DFT results

PET-OMat-S (machine-learned potential) run on orthorhombic intermetallic MgIn3 (space group Fmmm, no. 69) (remark: doubtful) finished: volume per atom = 25.4 Å3/atom